Calculated properties

* La2Rh3GaSi4 [P-4m2], neutral Si vacancy (site 3 of 3), 30-atom cell: DFT-r2SCAN average outward relaxation of the first-neighbor shell around the defect -0.026 Å, maximum displacement of a host atom from its unrelaxed position 0.562 Å
* Ga₃Ti₇Hf₃Sb₃ [P6̄2m], neutral antisite Ti on the Sb sublattice (Ti_Sb), supercell size: 32 atoms: DFT-r2SCAN average outward relaxation of the first-neighbor shell around the defect -0.060 Å, maximum displacement of a host atom from its unrelaxed position 0.139 Å
* Ge3SiC4 [Pm], neutral C vacancy (site 1 of 4), 32-atom cell: DFT-r2SCAN average outward relaxation of the first-neighbor shell around the defect 0.492 Å, maximum displacement of a host atom from its unrelaxed position 0.783 Å
* La3CoAl3Sn2 [P31m], neutral Sn-on-Al antisite, 27-atom cell: DFT-r2SCAN average outward relaxation of the first-neighbor shell around the defect 0.058 Å, maximum displacement of a host atom from its unrelaxed position 0.114 Å
* Sc₄GeAsTe₂ [P2/m], neutral missing Sc atom (v_Sc) (next to 2 As, 1 Ge and 3 Te), supercell size: 32 atoms: DFT-r2SCAN average outward relaxation of the first-neighbor shell around the defect 0.015 Å, maximum displacement of a host atom from its unrelaxed position 0.061 Å
* ordered SrCu₂Sn₀.₅Ge₁.₅ [P4̄m2], neutral antisite Cu on the Sn sublattice (Cu_Sn), supercell size: 40 atoms: DFT-r2SCAN average outward relaxation of the first-neighbor shell around the defect -0.066 Å, maximum displacement of a host atom from its unrelaxed position 0.170 Å
* V3Mn [Pm-3n], neutral Mn vacancy, 32-atom cell: DFT-r2SCAN average outward relaxation of the first-neighbor shell around the defect 0.043 Å, maximum displacement of a host atom from its unrelaxed position 0.060 Å
* Zr₄Hf₃CN₆ [P1], neutral missing Zr atom (v_Zr) (site 2 of 4), supercell size: 28 atoms: DFT-r2SCAN average outward relaxation of the first-neighbor shell around the defect 0.101 Å, maximum displacement of a host atom from its unrelaxed position 0.144 Å